Calculated properties

BaSeS3 (space group Pnma) was studied in r2SCAN+rVV10 shifted to the HSE06 gap, where its refractive index na at 589 nm equals 2.44, its refractive index along the b axis at 589 nm equals 2.87 and its refractive index along the c axis at 589 nm equals 2.75.

Within r2SCAN+rVV10 shifted to the HSE06 gap, NpK3Cl7 (space group Cm) is found to have a RI at 589 nm (vibration direction 7° from a) of 1.68, a principal refractive index at 589 nm (axis nearly normal to the ab plane) of 1.69 and a refractive index along the b axis at 589 nm of 1.70.

Within r2SCAN+rVV10 shifted to the HSE06 gap, C18H28CuF2N4O6 (space group P-1) is found to have a real part of the refractive index at 589 nm with the electric field 8° off the b axis of 1.49, a RI at 589 nm (vibration direction 23° from a) of 1.70 and a 589 nm refractive index for polarization 25° off the c-axis of 1.75.

C3H4N4 (space group P-1) was studied in r2SCAN+rVV10 shifted to the HSE06 gap, where its 589 nm refractive index for polarization 22° off the c-axis equals 1.52, its real part of the refractive index at 589 nm with the electric field 34° off the b axis equals 1.92 and its RI at 589 nm (vibration direction 53° from a) equals 2.10.

Within r2SCAN+U shifted to the HSE06 gap, Co2Sr3O6 (space group C2/m) is found to have a RI at 589 nm (vibration direction 4° from a) of 2.10, a refractive index along the b axis at 589 nm of 2.35 and a principal refractive index at 589 nm (axis nearly normal to the ab plane) of 2.61.

NaSbH2Cl8 (space group C2/m) was studied in r2SCAN+rVV10 shifted to the HSE06 gap, where its refractive index along the b axis at 589 nm equals 1.75, its RI at 589 nm (vibration direction 10° from a) equals 1.77 and its principal refractive index at 589 nm (axis nearly normal to the ab plane) equals 1.80.

PuCe3Ca4N8 (space group R-3m) was studied in r2SCAN shifted to the HSE06 gap, where its RI at 589 nm (polarization ⊥ c) equals 3.40 and its refractive index along the c axis at 589 nm equals 2.87.

Within r2SCAN+rVV10 shifted to the HSE06 gap, Rb7O2Br3 (space group I4/mmm) is found to have a RI at 589 nm (polarization ⊥ c) of 1.65 and a refractive index along the c axis at 589 nm of 1.77.

C16H16BrNO2 (space group P-1) was studied in r2SCAN+rVV10 shifted to the HSE06 gap, where its 589 nm refractive index for polarization 31° off the c-axis equals 1.66, its RI at 589 nm (vibration direction 22° from a) equals 1.83 and its real part of the refractive index at 589 nm with the electric field 29° off the b axis equals 1.91.

Within r2SCAN shifted to the HSE06 gap, tetragonal SiS2 (space group I-42d) is found to have a RI at 589 nm (polarization ⊥ c) of 2.35 and a refractive index along the c axis at 589 nm of 2.29.

BiBa4AsCl2 (space group P2/m) was studied in r2SCAN+rVV10 shifted to the HSE06 gap, where its refractive index along the b axis at 589 nm equals 2.66, its 589 nm refractive index for polarization 9° off the c-axis equals 2.90 and its principal refractive index at 589 nm (axis close to the bc-plane normal) equals 2.97.

Tl3TmBi2Te6 (space group C2/m) was studied in r2SCAN+rVV10 shifted to the HSE06 gap, where its 589 nm refractive index for polarization 51° off the c-axis equals 6.06, its refractive index along the b axis at 589 nm equals 6.31 and its RI at 589 nm (vibration direction 33° from a) equals 6.74.

Within r2SCAN+U shifted to the HSE06 gap, TaHfFeO6 (space group P42nm) is found to have a RI at 589 nm (polarization ⊥ c) of 2.20 and a refractive index along the c axis at 589 nm of 2.31.

When PbO (litharge, tetragonal) is measured, the refractive index is 2.665 (at 671 nm, in the basal plane, lithium light) and the refractive index is 2.535 (at 671 nm, along c, lithium light). PbO (space group Cmce) was studied in r2SCAN+rVV10 shifted to the HSE06 gap, where its refractive index na at 589 nm equals 2.88, its refractive index along the b axis at 589 nm equals 2.79 and its refractive index along the c axis at 589 nm equals 2.63.

C14H15FN4O4 (space group P-1) was studied in r2SCAN+rVV10 shifted to the HSE06 gap, where its real part of the refractive index at 589 nm with the electric field 48° off the b axis equals 1.52, its RI at 589 nm (vibration direction 40° from a) equals 1.82 and its real part of the refractive index at 589 nm with the electric field 43° off the b axis equals 1.92.

Within r2SCAN shifted to the HSE06 gap, SrRbBO3 (space group P63/mmc) is found to have a RI at 589 nm (polarization ⊥ c) of 1.67 and a refractive index along the c axis at 589 nm of 1.65.

Within r2SCAN+rVV10 shifted to the HSE06 gap, C10H6Cl6N2Zn (space group P-4b2) is found to have a RI at 589 nm (polarization ⊥ c) of 1.97 and a refractive index along the c axis at 589 nm of 1.70.

Within r2SCAN+rVV10 shifted to the HSE06 gap, Ag2RbAsS4 (space group I222) is found to have a refractive index na at 589 nm of 2.59, a refractive index along the b axis at 589 nm of 2.61 and a refractive index along the c axis at 589 nm of 2.42.

Within r2SCAN+U shifted to the HSE06 gap, MnV5P6O24 (space group P1) is found to have a 589 nm refractive index for polarization 17° off the c-axis of 1.78, a real part of the refractive index at 589 nm with the electric field 20° off the b axis of 1.86 and a RI at 589 nm (vibration direction 38° from a) of 1.90.

IrBi2S4Br (space group C2/m) was studied in r2SCAN shifted to the HSE06 gap + spin-orbit coupling, where its 589 nm refractive index for polarization 9° off the c-axis equals 3.42, its principal refractive index at 589 nm (axis close to the bc-plane normal) equals 3.99 and its refractive index along the b axis at 589 nm equals 4.35.

Zn7Sb2O12 (space group C2/c) was studied in r2SCAN shifted to the HSE06 gap, where its 589 nm refractive index for polarization 29° off the c-axis equals 1.96, its refractive index along the b axis at 589 nm equals 1.98 and its RI at 589 nm (vibration direction 46° from a) equals 1.99.

Ag2AlBO4 (space group I-4) was studied in r2SCAN shifted to the HSE06 gap, where its RI at 589 nm (polarization ⊥ c) equals 2.01 and its refractive index along the c axis at 589 nm equals 1.99.

Pb2Mg2RbCs3 (space group Pm) was studied in r2SCAN shifted to the HSE06 gap, where its 589 nm refractive index for polarization 53° off the c-axis equals 2.60, its refractive index along the b axis at 589 nm equals 2.57 and its RI at 589 nm (vibration direction 37° from a) equals 2.15.

Bi2ErK3S6 (space group C2/m) was studied in r2SCAN+rVV10 shifted to the HSE06 gap, where its n(589 nm, E ⊥ ab) equals 2.54, its refractive index na at 589 nm equals 2.84 and its refractive index along the b axis at 589 nm equals 2.84.

Hg2Na2CsF7 (space group I4/mmm) was studied in r2SCAN shifted to the HSE06 gap, where its RI at 589 nm (polarization ⊥ c) equals 1.63 and its refractive index along the c axis at 589 nm equals 1.61.

Within r2SCAN+rVV10 shifted to the HSE06 gap, C7H14N4O5S (space group P1) is found to have a RI at 589 nm (vibration direction 38° from a) of 1.62, a real part of the refractive index at 589 nm with the electric field 33° off the b axis of 1.74 and a 589 nm refractive index for polarization 48° off the c-axis of 1.86.

Within r2SCAN+rVV10 shifted to the HSE06 gap, C4H14Cl2N2OV (space group C2/c) is found to have a RI at 589 nm (vibration direction 26° from a) of 1.61, a 589 nm refractive index for polarization 49° off the c-axis of 1.64 and a refractive index along the b axis at 589 nm of 1.68.

NiCa2Te4O10Cl2 (space group P-1) was studied in r2SCAN+U shifted to the HSE06 gap, where its 589 nm refractive index for polarization 44° off the c-axis equals 1.93, its RI at 589 nm (vibration direction 44° from a) equals 2.06 and its real part of the refractive index at 589 nm with the electric field 39° off the b axis equals 2.10.

Within r2SCAN+rVV10 shifted to the HSE06 gap, Rb2TeBr2Cl4 (space group I4/m) is found to have a RI at 589 nm (polarization ⊥ c) of 2.11 and a refractive index along the c axis at 589 nm of 2.35.

Within r2SCAN shifted to the HSE06 gap, CuDy3GeS7 (space group P63) is found to have a RI at 589 nm (polarization ⊥ c) of 2.78 and a refractive index along the c axis at 589 nm of 2.71.

NaPtIrO4 (space group Imma) was studied in r2SCAN shifted to the HSE06 gap, where its refractive index na at 589 nm equals 2.77, its refractive index along the b axis at 589 nm equals 2.77 and its refractive index along the c axis at 589 nm equals 2.99.

AlInO3 (space group R-3) was studied in r2SCAN shifted to the HSE06 gap, where its RI at 589 nm (polarization ⊥ c) equals 1.91 and its refractive index along the c axis at 589 nm equals 1.92.